Simulation summary

Formula	Space group	System	Functional	Remark	Result	lab value
K2TaSbO6	P4/mmm	N substituting for O (next to 2 Ta), 16.7% N	rSCAN	-	net spin moment of the cell 1 μB; largest spin moment on one atom 0.599 μB	-
(110)-oriented ordered Sn0.5Si0.5O2 surface	I4_1/amd, #141	thickness t = 4.6 Å	PBE	-	mean distance to the nearest neighbour 1.755 Å; distance between the film's outermost nuclei 4.342 Å; shortest distance between two atoms 1.694 Å	-
Bi6 S2 Se1 Te6	-	2D slab	HSE06	-	calculated band gap 1.5 eV	-
In1 S1 Se2 Y1	-	point defect Ca_Y in a sheet, 25% Ca substitution	r2SCAN	-	calculated widest gap near the Fermi level 1.807 eV; calculated gap between filled and empty levels 0.000 eV	-
(001)-oriented rock-salt ScN surface	-	thickness t = 9.0 Å	PBE	-	surface energy 1.2 J/m2	-
Au1 Pd1	-	(110)-oriented film, roughly 10 Å in thickness, a {100} face of the cubic parent, outermost gold substituted with platinum	PBE	doubtful	work function 5.4 eV	-
Fe2 In1 S8 Sc3	R-3m, #166	-	MACE-MPA-0 (machine-learned potential)	-	volume 21 Å³/atom	-
Ti2TaMo3	Cmmm	(010) surface, 4.6 Å film	PBEsol	-	work function 4.7 eV	-
ordered Ge0.75Si0.25O2	C2, #5	point defect In_Ge (site 2 of 2), 1 of 6 replaced	PBEsol	-	net spin moment of the cell 1 μB; largest spin moment on one atom 0.167 μB	-
(001)-oriented Be3 Cu1 surface	C2/m, #12	thickness t = 19.3 Å	PET-OMAD-S (machine-learned potential)	-	surface energy 2.2 J/m2	-
(100)-oriented Mg2 O8 Ti3 surface	C2/m, #12	thickness t = 4.9 Å	PBE+U	-	electron affinity 2.0 eV	-
O1-CoO2	-	2D slab, 2 layers thick	rev-vdW-DF2	-	calculated band gap 0.0 eV	-
TiSnS3Te	P3m1	under -0.5% of biaxial strain in the (0001) plane (on the ordered crystal's own axes)	PBE+D3(BJ)	-	density of states within about 0.4 eV of the Fermi level 0.217 states/eV per atom	-
(100)-oriented ordered Cd0.5Hg0.5S surface	Pmn2_1, #31	thickness t = 12.7 Å	PBE	-	ionization energy 5.8 eV	-
rutile HfO2	P42/mnm	(100) surface, 7.3 Å film	HSE06@PBE	-	calculated band gap 5.7 eV	bulk HfO2 (phase not stated): band gap 5.8 eV (approximate value)
(11-20)-oriented K1 S2 Y1 surface	R-3m, #166	thickness t = 4.1 Å	PBE	-	calculated smallest direct gap 3.038 eV	-
NaLiNb2O6	R3	neutral Li vacancy, 40-atom cell, from the pure elements	PBE	-	defect formation energy 4.8 eV	-
TiNb2MoSi8	C222	neutral Si vacancy (next to 1 Mo, 2 Nb, 9 Si and 2 Ti), 24-atom cell	r2SCAN	-	mean outward shift of the defect site's first shell of neighbours -0.027 Å; largest shift of a host atom 0.102 Å	-
Co1 Mo1 Si1	Pnma, #62	-	PBEsol	-	density of states within about 0.4 eV of the Fermi level 0.827 states/eV per atom	-
2H-CuGaO2	P63/mmc	(10-10) surface, 5.1 Å film	PET-MAD-S 1.6 (machine-learned potential)	-	surface energy 0.8 J/m2	-
Bi1 F6 K1	Ia-3, #206	-	PBE	-	calculated widest gap near the Fermi level 5.156 eV; calculated gap between filled and empty levels 2.825 eV	-
(001)-oriented Mg1 O6 Ta2 surface	P4_2/mnm, #136	thickness t = 4.6 Å	PBE	-	ionization energy 7.2 eV	-
Pb2TiSnO6	Pmm2	neutral O vacancy (site 1 of 5), 30-atom cell, from the pure elements	PBE	-	defect formation energy 4.4 eV	-
Fe1 O3 Sb1	R3c, #161	neutral point defect V_Sb, supercell of 30 atoms	PBE+U	doubtful: the moment doesn't fit the electron count, so bands are partly filled on this k-mesh	net spin moment of the cell 0.890 μB; largest spin moment on one atom 3.840 μB	-